Simulation summary

BaBF₅ (space group Pmn2₁, #31) by WC => heat of formation -3.50 eV atom⁻¹
La₄SbP₂Se (space group P2/m, #10) by MACE-MPA-0 (machine-learned potential) => heat of formation -1.65 eV atom⁻¹
Ga₂PdPtSc₂ (space group P6̄m2, #187) by DFT-PBEsol => heat of formation -0.98 eV atom⁻¹
Cd₂PbSSe₂ (space group Imm2, #44) by DFT-HSE06 => heat of formation -0.61 eV atom⁻¹
CrNb₃Zr₂N₆ (space group P3m1, #156) by MACE-MPA-0 (machine-learned potential) => heat of formation -1.13 eV atom⁻¹
Pb₅Ge₃O₈ (space group I4mm, #107) by SevenNet-0 (machine-learned potential) => heat of formation -1.17 eV atom⁻¹
Co₃Mn₂Ge (space group P3̄m1, #164) by rMS-RPBEl (remark: doubtful: it includes the strain energy of another functional's geometry) => heat of formation -0.32 eV atom⁻¹
NbIr₂Ge₂ (space group I4/mmm, #139) by vdW-DF2 => heat of formation 0.12 eV atom⁻¹
Pb3CdS4 (space group I4/mmm) by DFT-HSE06 (remark: doubtful: it includes the strain energy of another functional's geometry) => heat of formation -0.53 eV atom⁻¹
B₂SbAs (space group Cm, #8), Cm order with 44% unlike pairs by WC (remark: doubtful: it includes the strain energy of another functional's geometry) => heat of formation 0.23 eV atom⁻¹
SrZnF4 (space group I41/a) by optB88-vdW (remark: doubtful: it includes the strain energy of another functional's geometry) => heat of formation -3.46 eV atom⁻¹
Zn₃PbS₂Se₂ (space group Pmm2, #25) by DFT-PBEsol => heat of formation -0.57 eV atom⁻¹